NbSnPt2S8 (space group C2/m), neutral sulfur vacancy (site 3 of 4), 24-atom cell, from the pure elements by HSE06 (remark: doubtful: it includes the strain energy of another functional's geometry) → formation energy 2.2 eV
AuGa2 (space group Fm-3m), (111) surface, 10.5 Å film by LDA → work function 4.5 eV
ScAgSe2 (space group P2_12_12_1), (100) surface, 6.0 Å film by PBEsol → electron affinity 4.3 eV
Ca3SeC3 (space group P-6m2), (11-20) surface, 4.0 Å film by HSE06 → mean distance to the nearest neighbour 2.006 Å, distance between the film's outermost nuclei 2.724 Å, shortest distance between two atoms 1.317 Å